First-principles data

When a Zn atom (neighbours O at 1.97, 1.99, 2.06 and 2.19 Å; H at 1.68 Å; nearest metal Zn at 2.75 Å; 1.68 Å from the defect) at interstitial H (charge -1; as H on metal; nearest metals Zn at 1.7 Å, Zn at 1.8 Å, In at 2.2 Å, Zn at 2.5 Å and In at 3.2 Å) in amorphous InGaZnO4 is calculated with LAK ΔSCF on r²SCAN geometries (remark: not checked against measurements; a learned potential made the glass; usually not the lowest form at this charge; without the cell's charged background, about 0.2 eV higher per unit of positive charge), the Zn 2p chemical shift in binding energy, referenced to the average of all Zn sites in the defect-free film is 0.12 eV.